Calculated properties

In₂FeLa₆ (space group I4/mmm) by DFT (r2SCAN) → bulk elastic modulus 35 GPa
Np2PH2Se (space group P-3m1) by DFT (r2SCAN) → net magnetization 1.17 μB per atom
NiMnTa (space group Imma) by DFT (r2SCAN) → principal component of the electric field gradient at the tantalum site -5.36 ×10²¹ V/m², EFG asymmetry parameter η at the Ta site 0.68, unsigned quadrupole coupling constant (QCC) of Ta 411 MHz, highest nuclear quadrupole resonance frequency of tantalum 83.7 MHz, principal component of the electric field gradient at the manganese site -1.71 ×10²¹ V/m², EFG asymmetry parameter η at the Mn site 0.66
Mg3Pd12Pt (space group P4/mmm) by DFT (r2SCAN) → ρ × λ (worst axis) 12.3 ×10⁻¹⁶ Ω m²